Computed values

We ran r²SCAN on orthorhombic Na2RbH3 [Immm] and found that its energy above the hull (EAH) is 14 meV/atom, its atomization energy per atom is 1.91 eV/atom and its volumetric mass density is 2.03 g/cm^3.
We ran r²SCAN on cubic RhK2RbH6 [Fm-3m] and found that its avg. Bader vol. (Rb) is 26.4 Å^3, its avg. Bader vol. (K) is 22.1 Å^3, its avg. Bader vol. (Rh) is 19.4 Å^3 and its avg. Bader vol. (H) is 10.7 Å^3.